## Fe3ScO6 (C2/c)
r2SCAN+U results
density: 4.52 g/cm³
energy above competing phases: 68 meV/atom

## AuRhO2 (R-3m)
HSE06 hybrid DFT results
calculated band gap: 1.67 eV

## BiP2O6F (P21/c)
r2SCAN+rVV10 results
formation energy: -2.27 eV/atom

## Os12Ir5B17 (P-6m2)
r2SCAN meta-GGA results
volume: 10.4 Å³/atom

## CdZn2S3 (Cc)
r2SCAN meta-GGA results
bulk modulus: 72 GPa

## Sc2Mn3Co (Cmcm)
r2SCAN meta-GGA results
bulk modulus: 85 GPa

## Ga2MoO6 (Cmc21)
r2SCAN meta-GGA results
density: 4.33 g/cm³
energy above competing phases: 77 meV/atom
cohesive energy: 5.16 eV/atom

## Mo6AgC (P4/nmm)
r2SCAN meta-GGA results
density: 9.85 g/cm³
energy above competing phases: 92 meV/atom
cohesive energy: 5.49 eV/atom
states at Fermi level: 0.50 per eV per atom